AlZnCa4 in P4/mmm, no. 123, neutral vacant Zn site, 24-atom host supercell
functional: LDA
DOS near E_F (about ±0.4 eV): 0.851 states/eV per atom